We ran DFT-r2SCAN on ordered Cd0.5Zn0.5Se0.25Te0.75 (space group P3m1, No. 156) and found that its density ρ is 5.596 g/cc, its average nearest-neighbour interatomic distance is 2.651 angstrom, its a is 4.385 angstrom, its unit-cell edge length c is 14.57 angstrom and its ⟨d_NN⟩ (Zn site, 4-fold coordination) is 2.624 angstrom.